{"compound": "bare m-HfO2(-111) surface", "system": "P atom (in Cl2P; bonded to 2 Cl, and to O of the surface) of reacted PCl3 (split into Cl2P (on Hf and O) and Cl (on Hf)), adsorbate coverage of 0.76 per nm²", "method": "HSE06 ΔSCF on r2SCAN+rVV10 geometries", "remark": "not checked against measurements; other products may be lower", "P 2p3/2 binding energy shift relative to P bonded to 3 Cl in gas-phase PCl3 [eV]": -1.11}